{"compound": "MgHg2ZnTe4", "space_group": "R3m", "method": "HISS", "lowest optical phonon at the zone centre (negative if imaginary) [cm⁻¹]": 21.53}